Computed values

formula & space group & functional & lowest zone-center optical phonon frequency (negative if imaginary) [1/cm] \\
\hline
rhombohedral Ta$_{2}$GaC & No. 160 & PET-MAD-S 1.6 (machine-learned potential) & 90.54 \\